DD-PBE0 on HSE06 geometries run on monoclinic HfO₂, Sn_Hf-Nb_Hf pair, charge -2, spin 1/2, about C1 symmetry, nucleus: Hf with 7 O at 2.04 to 2.25 Å, 3.54 Å from the atom with the most spin finished: spin density integrated over the atom's Voronoi cell = 0.002 electrons
r2SCAN run on a-InGaO (In:Ga = 2:1), In atom (bonded to 6 O; 2.58 Å from the defect) at an O vacancy (charge +2; the missing O was bonded to 3 In and 1 Ga; nearest metals Ga at 1.8 Å, In at 2.1 Å, In at 2.1 Å, In at 2.6 Å and Ga at 3.8 Å) (remark: such values missed their lab check, which had only other elements; a learned potential made the glass; includes a lasting rearrangement of the glass) finished: indium-115 quadrupolar coupling C_Q = -73 MHz, asymmetry parameter η of the electric field gradient tensor = 0.50
r2SCAN+rVV10 run on tetragonal P4mm KNbO₃(001) ferroelectric capacitor with Ir(001) electrodes under short-circuit boundary conditions, 16 cation planes thick, ending in NbO₂ below and KO above, fcc Ir strained to fit the film, abrupt single-domain model, polarized toward the top interface, planes counted from the interface that the polarization points away from (remark: not checked against measurements) finished: out-of-plane polar offset Δz(cation–anion) at cation plane 7 = 0.15 Å, out-of-plane polar offset Δz(cation–anion) at cation plane 8 = 0.09 Å, out-of-plane polar offset Δz(cation–anion) at cation plane 9 = 0.15 Å, out-of-plane polar offset Δz(cation–anion) at cation plane 10 = 0.09 Å, out-of-plane polar offset Δz(cation–anion) at cation plane 11 = 0.15 Å, out-of-plane polar offset Δz(cation–anion) at cation plane 12 = 0.09 Å
PBEsol on r2SCAN geometries run on an extra Co atom in amorphous GeSe, charge 0, mean over cells (remark: not checked against measurements; a learned potential made the glass; an electronic state is unsure; a lower path may be missing) finished: migration barrier over 10 Å from the lowest-energy site = 1.69 eV
r2SCAN run on interstitial C at the Σ5 (310)[001] symmetric tilt grain boundary in bcc Mo, C boundary coverage Γ = 1/(0.31 nm²), extension normal to the boundary at 0 K with the in-plane lattice clamped, bicrystal with 52 sites, least width 5.2 Å and 13 Å between adjacent boundaries (remark: not checked against measurements; too small to tell from the scatter between runs) finished: change in ideal tensile strength relative to the clean grain boundary = 8.7 %
HSE06 on r2SCAN+rVV10 geometries run on polar Pca2₁ HfO₂ with cation-site fractions of 6.25% Ba and 6.25% Mo, stress-free, single Hf₂₈Ba₂Mo₂O₆₄ special quasirandom structure, collective polarization reversal through the nonpolar tetragonal intermediate (remark: not checked against measurements; the tetragonal structure is distorted) finished: energy barrier for polarization reversal = 3.4 meV per formula unit
DD-r2SCAN run on ZnO, S_O-Cu_Zn pair, ground-state structure at each charge state q (remark: not checked against measurements) finished: Ω_rel at q = 0 = 11.3 Å³, dE_f/dε for biaxial strain in the (001) plane, tension positive, q = 0 = -121 meV/%, minimum ∂E_form/∂ε over orientations, uniaxial tension along [100] with lateral relaxation, charge state 0 = -58 meV/%, dE_f/dε for uniaxial stress ∥ [100] (ε > 0 in tension, q = 0, max. over orientations) = -20 meV/%
r2SCAN + transition-state theory run on interstitial H in amorphous In-Ga oxide (In:Ga = 1:1) (remark: a learned potential made the glass; the activation energy is too high, to judge by measurements) finished: standard deviation among samples of the activation energy of the defect diffusivity D, charge +1, 100 to 400 °C = 0.16 eV